r2SCAN+rVV10 gives the reaction SiH2Cl2(g) → SiHCl2* + H* (dissociative adsorption) at the two atoms of one dimer (bare Si and bare Si) on clean Si(001)-2×1 treated in a periodic cell of four dimers (1.18 nm² surface cell) a zero-point energy correction to the activation energy from the adsorbed state of -0.03 eV, a ZPE contribution to the saddle-point energy relative to the separated reactants of -0.01 eV, a ZPE contribution to the adsorption energy of the precursor state before reaction of 0.02 eV and a ZPE(product) − ZPE(separated reactants) of 0.02 eV.
r2SCAN+rVV10 predicts that the reaction O-H* + SiH2(NEt2)2 → O-SiH(NEt2)2* + H2 (first ligand exchange) on OH-covered a-SiO₂ with 4.1 OH sites per nm² (1.45 nm² supercell) (remark: one patch of a glass that a learned potential made) has a zero-point energy correction to the activation barrier from the adsorbed state of -0.10 eV, a ΔE_ZPE of the TS, referenced to infinitely separated reactants of -0.08 eV, a zero-point vibrational energy (ZPVE) correction to the adsorption energy prior to reaction of 0.02 eV and a zero-point vibrational energy (ZPVE) correction to the energy of reaction, from separated reactants to separated products of -0.20 eV.